dissociation RuF₅* → RuF₄* + F* on the mixed Ru/Si-terminated RuSi(110) surface (CsCl structure) precovered with 3.1 N(CH₃)₂ per nm², slab area 0.97 × 10⁻¹⁴ cm² per cell
functional: rev-vdW-DF2
remark: the saddle has no imaginary mode on a rigid slab
Ru-F distance in the transition state (breaking bond): 2.96 Å
net Bader charge on the adsorbate in the transition state: -2.29 e
zero-point correction to the forward barrier: -0.01 eV